Simulation summary

Task: estimate the DFT (PBE) result for tetragonal Li₂CuS₂ (I4̄).
Answer: energy difference ΔE with respect to the P4̄m2 arrangement having 67% dissimilar-atom pairs 38.86 meV/atom